With r2SCAN+rVV10, we obtain for the band of the umbrella of GeH3 bonded to Ge (mixed with the umbrella of GeH3 bonded to Si; one mode per cell) at the reacting site after the step Ge2H6(g) → GeH3* + GeH3* (at neighbouring atoms of two dimers in one row (bare Si and bare Ge)) on otherwise H-covered Si(001)-2×1 (2.4 nm² cell) (remark: not checked against measurements; this method's intensities are noisy on Si and Ge, and weak ones by twofold or more; the product may have lower forms) an absolute IR intensity A per cell (E-field perpendicular to the surface) of 1.4 km/mol.

With rev-vdW-DF2, we obtain for the band of the Si-O stretch of OH bonded to Si (mixed with the motion of the slab's own bonds; 3 modes per cell) at the reacting site before the step O-H* + SiMe3Cl → O-SiMe3* + HCl on amorphous SiO2 with 4.1 OH/nm² (1.5 nm² cell) (remark: not checked against measurements; one small patch, and a learned potential made the glass) an absolute IR intensity A per cell (E-field perpendicular to the surface) of 180 km/mol.